| crystal | case | functional | remark | result |
|---|---|---|---|---|
| a-MoO3 surface (4.1 OH nm⁻²) representing the native oxide of molybdenum | HfCl4 adsorbed on a full inhibitor layer of bis(dimethylamino)dimethylsilane (bound by SiMe2(NMe2)2 + H* → SiC4H12N* + C2H7N; 2.0 per nm²), less one molecule per cell,, 1.46 nm² periodic slab model | transition-state theory on rev-vdW-DF2//r2SCAN+rVV10 | not checked against measurements; one patch of a glass that a learned potential made; with estimated vibrations | Arrhenius E_a for molecular desorption at 250 °C 1.02 eV; lg(k_des/s⁻¹), molecular desorption, T = 150 °C 5.6; lg(k_des/s⁻¹), molecular desorption, T = 250 °C 8.0; lg(k_des/s⁻¹), molecular desorption, T = 350 °C 9.6 |
| amorphous Si3N4 with 4.3 NH2 and 4.3 NH per nm² | tricarbonyl(trimethylenemethane)ruthenium adsorbed on a full inhibitor layer of pinacolborane (bound by HBpin + H* → BC6H12O2* + H2; 1.7 per nm²), less one molecule per cell,, 1.16 nm² cell | transition-state theory on ωB97M-V//r2SCAN+rVV10 | not checked against measurements; one patch of a glass that a learned potential made; the slab has a lower form; with estimated vibrations | Arrhenius E_a for molecular desorption at 250 °C 0.78 eV; lg(k_des/s⁻¹), molecular desorption, T = 150 °C 8.2; lg(k_des/s⁻¹), molecular desorption, T = 250 °C 10.0; lg(k_des/s⁻¹), molecular desorption, T = 350 °C 11.2 |
| clean (111) surface of copper | RuO4 adsorbed on a full inhibitor layer of butyltrihydroxysilane (bound by Si(nBu)(OH)3 → SiC4H11O3* + ½ H2; 5.4 per nm²), less one molecule per cell,, 1.48 nm² periodic slab model | transition-state theory on r2SCAN+rVV10 | not checked against measurements; it binds more strongly between the inhibitors; the reference layer relaxed to a lower form; with estimated vibrations | Arrhenius E_a for molecular desorption at 250 °C 0.80 eV; log10 of the pre-exponential factor for molecular desorption in s⁻¹ at 250 °C 15.4; lg(k_des/s⁻¹), molecular desorption, T = 150 °C 5.8; lg(k_des/s⁻¹), molecular desorption, T = 250 °C 7.7; lg(k_des/s⁻¹), molecular desorption, T = 350 °C 8.9 |
| clean (110) surface of tungsten | tris(dimethylamino)silane adsorbed on a full inhibitor layer of aniline (bound by aniline → C6H6N* + ½ H2; 2.7 per nm²), 1.48 nm² periodic slab model | transition-state theory on r2SCAN+rVV10 | not checked against measurements; with estimated vibrations | Arrhenius E_a for molecular desorption at 250 °C 0.73 eV; log10 of the pre-exponential factor for molecular desorption in s⁻¹ at 250 °C 18.3; lg(k_des/s⁻¹), molecular desorption, T = 150 °C 9.6; lg(k_des/s⁻¹), molecular desorption, T = 250 °C 11.3; lg(k_des/s⁻¹), molecular desorption, T = 350 °C 12.4 |